DFT results

Crystal; Case; Method; Remark; Reactant-complex free energy at 25 °C, referenced to the free reactants [kJ/mol]; ΔG‡(TS1) relative to separated reactants (Si–F formation + 2 H transfers, 25 °C) [kJ/mol]; G_rel of the 1st intermediate (adduct, T = 25 °C, referenced to separated reactants) [kJ/mol]; Gibbs free energy of the second intermediate (adduct) relative to the separated reactants at 25 °C [kJ/mol]; G_rel of the 3rd TS (Si-O bond-breaking step, T = 25 °C, zero at isolated reactants) [kJ/mol]; Gibbs energy ΔG of the post-reactive complex relative to the reactants at infinite separation (25 °C) [kJ/mol]
the aqueous cleavage of the Si-O bond of Si(CH3)(OH)2-OSi(OH)3 (a cluster model of a low-k organosilicate) by H2F3⁻; 3 further explicit waters, etchant at 1 mol/L, associative path; r2SCAN-D4/SMD//B3LYP-D4; this method missed its lab check; -12.3; 49.5; 32.5; 30.7; 36.2; -18.7